Q: What does PET-OMat-S (machine-learned potential) give for ReRbCl₆ (space group R-3)?
A: The formation energy per atom is -1.19 eV atom⁻¹.

Task: estimate the HSE06 result for TlPS₂Se₂ (space group C2).
Answer: computed energy gap 1.75 eV

Task: estimate the r2SCAN result for CoTi₂ (space group I4/mcm) (lattice fixed to that of Zr₂Co).
Answer: softest optical mode frequency at q = 0 (negative if unstable) -52.76 cm-1

Q: What does PBEsol give for K2ThCu2S4 (space group C2/m)?
A: The mean atomic volume is 22.3 A^3/atom.